Crystal & Space group & System & Functional & Remark & Electron effective mass [mₑ] \\
\hline
Hg$_2$S$_4$SeZn$_3$ & Imm2 & strained +1.5% in shear between [100] and [010] & mBJ & - & 0.21 \\
BN$_4$Sc$_3$ & Cmc2$_1$ & - & DFT-LDA & - & 0.70 \\
marcasite iron disulphide & Pnnm & (001)-plane biaxial strain: -1.5% & r2SCAN meta-GGA & doubtful & 0.92 \\
Cl$_2$Se$_3$ & P2$_1$/c & - & PBEsol+D3(BJ) & - & 0.80 \\
ordered Cd$_{0.8}$Zn$_{0.2}$Te & R3m & - & GGA-PBEsol & - & 0.06 \\
Ge$_3$Si$_2$Sn & Imm2 & - & r2SCAN meta-GGA & - & 0.26 \\
Al$_2$As$_3$In$_2$Sb & Pm & - & RPBE & - & 0.06 \\
AlCdInO$_4$ & R3m & - & GGA-PBEsol & - & 0.22 \\
ScInAlN3 & C2/m & - & GGA-PBEsol & - & 0.60 \\
ordered MoSe$_{0.25}$Te$_{1.75}$ & P3m1 & (0001)-plane biaxial strain: +0.5% & DFT-LDA & doubtful & 0.82 \\
cubic sodium tantalum oxide & Pm$\bar{3}$m & biaxially strained by +3% in the (001) plane, cell otherwise fixed & DFT-LDA & doubtful & 0.40 \\
O$_6$Pb$_2$SnZr & Fm$\bar{3}$m & - & r2SCAN meta-GGA & - & 0.30 \\
CdSn5S6 & Pm & +0.75% biaxial strain in the (010) plane & DFT-LDA & - & 0.34 \\
Bi$_4$I$_4$SSe$_3$ & Pm & - & DFT-LDA & - & 0.29 \\
Pb8SSe5Te2 & Pm & - & r2SCAN meta-GGA & - & 0.22 \\
cesium manganese iodide & P6$_3$/mmc & - & GGA-PBE & doubtful & 2.05 \\